RPBE on r2SCAN geometries run on Mo (Im-3m), As on Mo's site at the top of the slip by 1/2[11-1] on (112) (remark: not checked against measurements) finished: E_seg at the site nearest the fault plane, negative for binding = -1.047 eV
HSE06 on r2SCAN geometries run on ZnO (P6_3mc), In_Zn at the PSF on the (11-20) plane, shift vector 1/2[1-101], supercell charge +1 (remark: not checked against measurements) finished: E_seg at the site nearest the fault plane, negative for binding = -0.023 eV
DFT (r2SCAN) run on Ru (P6_3/mmc), Mo solute atom at an Ru lattice site, coherent TB on (10-12), (remark: not checked against measurements) finished: E_seg at the tighter in-plane site of the fault, negative for binding = -0.001 eV, E_seg at the most stable site near the fault, negative for binding = -0.265 eV
RPBE on rescaled rev-vdW-DF2 geometries run on Ge substituting for one Al atom at a depth of 2.9 Å in Al-terminated NiAl(100) (remark: the same calculation in rev-vdW-DF2 missed its lab check on pure metals) finished: ΔE_seg (this site minus the equivalent site at 5.7 Å depth) = 0.05 eV
DFT (r2SCAN) run on CdTe (F-43m), Mg solute atom at an Cd lattice site, coherent TB on (111),, rotational twin, charge state 0 (remark: not checked against measurements) finished: E_seg at the site nearest the fault plane, negative for binding = -0.002 eV, E_seg at the most stable site near the fault, negative for binding = -0.003 eV, change in fault energy per 1% of sites, estimated for a dilute random solid solution = -0.1 mJ/m²
PBEsol on r2SCAN geometries run on Ag (Fm-3m), Os solute atom at an Ag lattice site, coherent TB on (111), (remark: not checked against measurements; this method finds another magnetic state) finished: E_seg at the site nearest the fault plane, negative for binding = 0.064 eV, E_seg at the most stable site near the fault, negative for binding = 0.033 eV
r2SCAN (VASP) run on GaP (F-43m), Sn_P at the (111) intrinsic stacking fault, in the q = -1 charge state (remark: not checked against measurements; uncertain by about 0.005 eV from the potential step across the fault) finished: dopant segregation energy at the site closest to the fault plane, taken from the side of the polar fault with the lower dopant energy, negative values meaning segregation is favored = -0.042 eV
PBEsol on r2SCAN geometries run on Ta (Im-3m), W on Ta's site at the coherent twin boundary on (112), after sliding sideways from the ideal structure (remark: not checked against measurements) finished: E_seg at the site nearest the fault plane, negative for binding = 0.178 eV, E_seg at the most stable site near the fault, negative for binding = 0.027 eV
HSE06 on r2SCAN geometries (VASP) run on Ge (Fd-3m), Se on Ge's site at the intrinsic stacking fault on (111), charge 0 (remark: not checked against measurements; the reference site may not be converged) finished: E_seg at the site nearest the fault plane, negative for binding = -0.306 eV
HSE06 on r2SCAN geometries run on BN (F-43m), Sn solute atom at an N lattice site, coherent TB on (111),, rotational twin, charge state -1 (remark: not checked against measurements) finished: dopant segregation energy at the site closest to the fault plane, taken from the side of the polar fault with the lower dopant energy, negative values meaning segregation is favored = -0.287 eV
PBEsol on r2SCAN geometries run on SiC (F-43m), Se solute atom at an Si lattice site, coherent TB on (111),, rotational twin, charge state 0 (remark: not checked against measurements; a lower structure may be missing) finished: E_seg at the site nearest the fault plane, negative for binding = 0.214 eV, E_seg at the most stable site near the fault, negative for binding = -0.123 eV
DFT (r2SCAN) run on CdS (P6_3mc), Ga solute atom at an Cd lattice site near the I2 SF on (0001), in the q = +1 charge state (remark: not checked against measurements) finished: dopant segregation energy at the site closest to the fault plane, taken from the side of the polar fault with the lower dopant energy, negative values meaning segregation is favored = 0.038 eV, dopant segregation energy at the most favorable site near the fault, taken from the side of the polar fault with the lower dopant energy, negative values meaning segregation is favored = 0.001 eV
HSE06 on r2SCAN geometries (VASP) run on GaAs (F-43m), Be substituting for Ga at an extrinsic stacking fault (ESF) on (111), in the q = -1 charge state (remark: not checked against measurements; uncertain by about 0.005 eV from the potential step across the fault) finished: dopant segregation energy at the site closest to the fault plane, taken from the side of the polar fault with the lower dopant energy, negative values meaning segregation is favored = 0.014 eV
RPBE on rescaled rev-vdW-DF2 geometries run on W_Si in δ-Ni2Si(100) (Ni termination, depth 3.1 Å), crystal axes b, a, c in order of increasing length (remark: the same calculation in rev-vdW-DF2 missed its lab check on pure metals; reference state: metastable, as a structure with a displaced host atom lies lower) finished: ΔE_seg (this site minus the equivalent site at 3.5 Å depth) = 0.04 eV
RPBE on r2SCAN geometries run on MoSi2 (I4/mmm), In substituting for Si at the (110) stacking fault, rigid-body shift (1/4)[1-11] (remark: not checked against measurements) finished: E_seg at the site nearest the fault plane, negative for binding = 0.004 eV, E_seg at the most stable site near the fault, negative for binding = -0.045 eV
DFT (r2SCAN) run on ZnTe (F-43m), Mg_Zn at the (111) intrinsic stacking fault, in the q = 0 charge state (remark: not checked against measurements) finished: E_seg at the site nearest the fault plane, negative for binding = -0.027 eV, change in fault energy per 1% of sites, estimated for a dilute random solid solution = -0.3 mJ/m²
PBEsol on r2SCAN geometries run on Zr (P63/mmc), Ge on Zr's site at the I2 stacking fault on (0001) (remark: not checked against measurements) finished: E_seg at the site nearest the fault plane, negative for binding = -0.311 eV
DFT (r2SCAN) run on IrAl (Pm-3m), Si_Ir at the (110) APB, 1/2[1-11] shift, after a sideways translation away from the ideal geometry (remark: not checked against measurements) finished: E_seg at the site nearest the fault plane, negative for binding = -1.266 eV
DFT (r2SCAN) run on InAs (F-43m), Li interstitial at the (111) coherent twin boundary, rotational twin, charge state +1 (remark: not checked against measurements) finished: minimum segregation energy over sites in the planar fault, for the side of the polar fault on which the defect has the lower energy, negative if bound to the fault = 0.001 eV, dopant segregation energy at the most favorable site near the fault, taken from the side of the polar fault with the lower dopant energy, negative values meaning segregation is favored = -0.005 eV
DFT (r2SCAN) run on Rh (Fm-3m), As on Rh's site at the intrinsic stacking fault on (111) (remark: not checked against measurements) finished: E_seg at the site nearest the fault plane, negative for binding = -0.112 eV
r2SCAN+rVV10 on rescaled rev-vdW-DF2 geometries run on B in place of one Sc atom in the top plane of the Sc-terminated ScSi(010) surface, axes c < a < b, B relaxes off the site (remark: the same calculation in rev-vdW-DF2 missed its lab check on pure metals; reference state: run without spin, though it may be magnetic) finished: ΔE_seg (this site minus the equivalent site at 4.8 Å depth) = -0.71 eV
PBEsol on r2SCAN geometries run on Au (Fm-3m), Pb_Au at the unstable stacking fault along the 1/6[11-2] slip path on (111) (remark: not checked against measurements) finished: E_seg at the site nearest the fault plane, negative for binding = -0.159 eV
HSE06 on r2SCAN geometries run on AlN (P6_3mc), Ga_Al at the PSF on the (11-20) plane, shift vector 1/2[1-101], supercell charge 0 (remark: not checked against measurements) finished: E_seg at the site nearest the fault plane, negative for binding = -0.045 eV
BEEF-vdW on rescaled rev-vdW-DF2 geometries run on I in place of one N atom in the top plane of the TiN(100) surface, I relaxes off the site (remark: the same calculation in rev-vdW-DF2 missed its lab check on pure metals; run without spin, though it may be magnetic; reference state: run without spin, though it may be magnetic) finished: ΔE_seg (this site minus the equivalent site at 4.3 Å depth) = -10.82 eV